Calculated properties

* O_i in an m-HfO₂(010) stack between TiN(001) electrodes with 3.7 O/nm² in excess, sheet concentration of 9.4×10¹³ cm⁻² in monoclinic-phase HfO₂, located 6.7 Å from the electrode's outer atomic plane at interface 1: HSE06 (remark: one site in one model; a lone defect's would differ; only one void was searched; not checked against measurements) defect formation energy, EF set by the metal electrode, μ from the total energy of the O₂ molecule -0.84 eV